gaseous InMeI, name: iodo(methyl)indium
functional: CCSD(T)//ωB97X-D3(BJ)
remark: not checked against measurements; probably a little low, as the bonds to iodine come out too short
vertical first electron affinity: 1.74 eV
anion vertical electron detachment energy (VEDE): 2.52 eV